DFT results

compound	system	method	remark	formation energy from the bulk rutile polymorph (P42/mnm) [meV per cation]
(001) slab in vacuum with 2 cation layers cleaved from bulk α-PbO2-type TiO2 (space group Pbcn)	hkl relative to a 4.5 Å × 5.5 Å × 4.9 Å cell, unpassivated	HSE06 on r2SCAN+rVV10 geometries	not checked against measurements; the film left that phase as it relaxed, and what it became depends on the search; these methods wrongly put other TiO2 phases below rutile	606.3